First-principles data

Crystal	Symmetry	System	Functional	Remark	b(⁹¹Zr) (axial hf coupling, A∥ = a + 2b) [MHz]
monoclinic ZrO2	P21/c, #14	fluorine–fluorine complex (F_O–F_i), charge +1, spin 1/2, on the O site with 3 Zr at a mean 2.09 Å, about C1 symmetry, nucleus: Zr with 6 O at 2.05 to 2.29 Å and 2 F at 2.25 to 2.30 Å, 2.29 Å from the atom with the most spin	DD-PBE0 on HSE06 geometries	the isotropic part lacks core polarization	0.35
ordered Hf0.5Zr0.5O2	Pc, #7	tantalum–vacancy complex (Ta_Hf–V_O), polar orthorhombic phase, Hf and Zr in alternate (001) planes, charge -2, spin 1/2, on the O site with 1 Hf and 2 Zr at a mean 2.11 Å, about C1 symmetry, nucleus: Zr with 6 O at 2.03 to 2.31 Å, 3.06 Å from the atom with the most spin	DD-PBE0 on HSE06 geometries	hardly checked against measurements for such a metal; the isotropic part lacks core polarization	-6.42